Calculations on MgBe2Cl6 (space group C2/m, no. 12) with r²SCAN+rVV10 yield a total (electronic + ionic) dielectric constant of 5. With r²SCAN+rVV10, we obtain for Cs2Ga18Se19 (space group P-6) a total (electronic + ionic) dielectric constant of 7.